Computed values

Within optB86b-vdW, Be2SnSiP4 (I-4, tetragonal) is found to have a me* of 0.32 m_0.
Ba2AuAs (R3m) was studied in PBEsol, where its me* equals 0.37 m_0.